DFT results

MACE-MPA-0 (machine-learned potential) gives Cd incorporated on the Zn sublattice in YHfZn$_2$ (P4/mmm) (1 of 16 replaced) a substitution energy of 0.40 eV.
LAK gives Ag incorporated on the Al sublattice in B2 nickel monoaluminide (Pm$\bar{3}$m) (1 of 16 replaced) (remark: doubtful: it includes the strain energy of another functional's geometry) a substitution energy of 2.28 eV.
r2SCAN+SOC gives Ba incorporated on the Sr sublattice in SrZn$_4$Si$_3$ (P4/mmm) (1 of 4 replaced) a substitution energy of 0.04 eV.
r2SCAN gives Gd incorporated on the Th sublattice in ThRh$_4$B$_4$ (P4$_2$/nmc) (1 of 4 replaced) a substitution energy of 0.15 eV.
PET-OMat-S (machine-learned potential) gives Cu incorporated on the Au sublattice in Ba$_2$AuZn$_3$ (Fmmm) (1 of 4 replaced) a substitution energy of 1.32 eV.
r2SCAN+rVV10 gives S incorporated on the O sublattice (next to 1 Zn) in Sr$_2$CoZnO$_2$Se$_2$ (Cm) (1 of 8 replaced) a substitution energy of 2.33 eV.
HSE06 gives Hf incorporated on the Ti sublattice (site 1 of 2) in SrTi$_4$O$_8$ (R$\bar{3}$m) (1 of 8 replaced) a substitution energy of -0.27 eV.
PET-OMat-S (machine-learned potential) predicts that Sr substituting for Ca in Ca2RhAl3 (R-3m) (1 in 8) has a substitution energy of 0.54 eV.